Simulation summary

self-trapped holes (a peroxide at charge +2) in amorphous In-Ga-Zn oxide (In:Ga:Zn = 3:1:1), on atoms within a few Å of an O site at the top of the valence band, originally bonded to Zn at 1.98 Å, Ga at 2.01 Å, In at 2.14 Å, In at 2.27 Å, Fermi level at the conduction band minimum, against the perfect film by DFT-r2SCAN (remark: a learned potential made the glass; not checked against measurements, and a related check on crystals missed; one site in one model; the holes would rather be in the valence band) -> formation energy in charge state +2 2.17 eV
amorphous SiO2 with a surface OH concentration of 4.1 × 10¹⁴ cm⁻², etch step (*O)3SiCl + HCl(g) → (*O)2SiCl2 + *OH (HCl breaking the Si-O back bond), at the Si atom initially coordinated to three O at 1.61, 1.62 and 1.64 Å and one Cl at 2.04 Å, breaking the 1.64 Å bond, 1.45 nm² supercell by HSE06-D3(BJ)//r2SCAN+rVV10 with a ωB97M-V cluster correction (remark: not checked against measurements; one patch of a glass that a learned potential made; one site of one small amorphous model; the reference surface relaxed to a lower form; the surface is metastable, as it has a lower form) -> E_ads = E(surface + reactant) − E(surface) − E(reactant) -0.45 eV, relative energy of the product (separated reactants = 0) -0.58 eV
gas-phase electron-impact dissociative ionization YCl3(NH3) + e⁻ → Cl⁺ + YCl2(NH3) + 2e⁻ by PBE0-D3(BJ)//ωB97X-D3(BJ) (remark: not checked against measurements) -> thermodynamic threshold (T = 0 K) 18.57 eV
the gas-phase dissociative ionization e⁻ + C6HF5 → C6HF4 (SMILES Fc1[c]cc(F)c(F)c1F) + F⁺ + 2 e⁻, parent molecule: pentafluorobenzene by PBE0-D3(BJ)//ωB97X-D3(BJ) -> thermodynamic threshold (T = 0 K) 22.66 eV